Simulation summary

At the HSE level, P replacing Te (site 3 of 3) in a sheet of ScSb5Se6Te3 (site fraction 1/9) (remark: doubtful: the k-mesh, or the interpolation on it, may be too coarse) shows a work function of 5.21 eV.
At the BEEF-vdW level, a (100) slab of Ga2Mo2Hf (≈10-Å-thick layer with the outermost Ga substituted by Al, indices in the ordered crystal's lattice basis) shows a work function of 4.53 eV.
According to GGA-PBEsol, the (110) surface of Nb8Rh [I4/mmm] (6.8 Å film) has a work function of 4.68 eV.
At the r²SCAN+SOC level, the (0001) Cu3Zr surface [P6_3/mmc] (film thickness 6.3 Å) shows a work function of 4.21 eV.